Calculations on a Si vacancy with added H near the interface of SiO2 on 4H-SiC(11-20) (interface 1, 2.3 Å inside the 4H-SiC) with TASK (remark: one site in one model; the passivant doesn't stay bonded at the defect; the defect moves or rebonds away from this site; its rebonding leaves an atom further out short of a bond; its depth differs with its charge; the same calculation in HSE06 missed its lab check) yield a transition level above valence band of 4H-SiC (+2/+1) of 0.23 eV, a transition level above valence band of 4H-SiC (+1/0) of 1.37 eV and a transition level above valence band of 4H-SiC (0/-1) of 1.69 eV.